Calculated properties

compound & space group & case & method & ΔH$_{f}$ [eV/atom] \\
\hline
Fe1 Hf2 In1 O6 & Pca2$_{1}$ & - & r2SCAN+U & -2.89 \\
Bi2 Sb2 Se3 & R-3m & - & optB86b-vdW & -0.27 \\
Ca2 Mn1 O6 Os1 & P2$_{1}$/c & - & r2SCAN+U & -2.38 \\
Fe1 Sn4 Y2 & Amm2 & - & r²SCAN & -0.43 \\
O1 Se1 Te1 & P2$_{1}$ & - & r2SCAN+rVV10 & -0.54 \\
Al3 Cr1 Ru1 & Pm-3m & - & r²SCAN & -0.36 \\
Co1 Ga1 Sb2 & Cmce & - & r2SCAN+rVV10 & 0.07 \\
F5 Ir1 Ti1 & C2/c & - & r2SCAN+U & -2.42 \\
Co1 Ge1 Sc1 & P-62m & - & r²SCAN & -0.67 \\
B1 Cr1 F6 & P2/c & - & r2SCAN+U & -2.99 \\
Zr7C2 & P3 & - & r²SCAN & -0.39 \\
Li2 Mo3 N6 V1 & Cm & - & GGA-PBEsol & -0.93 \\
In5Si2 & Cmcm & - & r²SCAN & 0.04 \\
Ba1 Cs2 I4 & C2 & - & r²SCAN & -1.91 \\
F4 Fe1 Nb1 O2 & P2$_{1}$ & - & r2SCAN+U+rVV10 & -2.87 \\
B1 Ni1 Te3 & P-3 & no spin & r2SCAN+rVV10 & -0.10 \\